Computed values

- copper (Fm-3m), in compression along [110], other stresses relaxed: r2SCAN (remark: past the first instability in r2SCAN) shortest Cu-Cu distance (among the unstrained crystal's neighbours, at the highest stress) 1.77 Å, longest Cu-Cu distance (among the unstrained crystal's neighbours, at the highest stress) 2.63 Å